Simulation summary

1. Cu₃Bi [I4/mmm, tetragonal]: r2SCAN computed band gap 0.00 eV